Computed values

formula; space group; functional; result
AgSb₃Zr₅; P6₃/mcm; DFT-r2SCAN; "interband imaginary permittivity ε″ at 3 eV 12; interband imaginary permittivity ε″ at 5 eV 13"
AuBaSr₃; Pm3̄m; DFT-r2SCAN; "interband imaginary permittivity ε″ at 3 eV 4.4; interband imaginary permittivity ε″ at 5 eV 1.9"
Sc3Zr3RuTe2; P-62m; DFT-r2SCAN; "interband imaginary permittivity ε″ at 0.5 eV 60; interband imaginary permittivity ε″ at 0.75 eV 49; interband imaginary permittivity ε″ at 1 eV 37; interband imaginary permittivity ε″ at 1.25 eV 29; interband imaginary permittivity ε″ at 1.5 eV 20; interband imaginary permittivity ε″ at 2 eV 15"
Pd₂SiY; Pnma; DFT-r2SCAN; "interband imaginary permittivity ε″ at 0.5 eV 48; interband imaginary permittivity ε″ at 0.75 eV 34; interband imaginary permittivity ε″ at 1 eV 27; interband imaginary permittivity ε″ at 1.25 eV 28; interband imaginary permittivity ε″ at 1.5 eV 26; interband imaginary permittivity ε″ at 2 eV 22"
Y2Rh5SnB2; P4/mbm; DFT-r2SCAN; "interband imaginary permittivity ε″ at 3 eV 12; interband imaginary permittivity ε″ at 5 eV 11"
SSe₂Zr₂; Immm; DFT-r2SCAN; "interband imaginary permittivity ε″ at 3 eV 6.0; interband imaginary permittivity ε″ at 5 eV 7.1"
Ca2Rh3Ge; R-3m; DFT-r2SCAN; "interband imaginary permittivity ε″ at 0.5 eV 54; interband imaginary permittivity ε″ at 0.75 eV 50; interband imaginary permittivity ε″ at 1 eV 34; interband imaginary permittivity ε″ at 1.25 eV 29; interband imaginary permittivity ε″ at 1.5 eV 27; interband imaginary permittivity ε″ at 2 eV 21"
Ge₄IrRh₂; C2/m; DFT-r2SCAN; "interband imaginary permittivity ε″ at 0.5 eV 22; interband imaginary permittivity ε″ at 0.75 eV 13; interband imaginary permittivity ε″ at 1 eV 10; interband imaginary permittivity ε″ at 1.25 eV 9.6; interband imaginary permittivity ε″ at 1.5 eV 14; interband imaginary permittivity ε″ at 2 eV 17"
GePd₇; Fm3̄m; DFT-r2SCAN; "interband imaginary permittivity ε″ at 0.5 eV 107; interband imaginary permittivity ε″ at 0.75 eV 76; interband imaginary permittivity ε″ at 1 eV 55; interband imaginary permittivity ε″ at 1.25 eV 52; interband imaginary permittivity ε″ at 1.5 eV 35; interband imaginary permittivity ε″ at 2 eV 24"
Ca2RhPdP2; Pmc21; DFT-r2SCAN; "interband imaginary permittivity ε″ at 3 eV 9.7; interband imaginary permittivity ε″ at 5 eV 5.3"
Mn₂Pt₃Sr; P6/mmm; DFT-r2SCAN; "interband imaginary permittivity ε″ at 3 eV 12; interband imaginary permittivity ε″ at 5 eV 5.4"
CoP₂Ta; Pnma; DFT-r2SCAN; "interband imaginary permittivity ε″ at 3 eV 13; interband imaginary permittivity ε″ at 5 eV 14"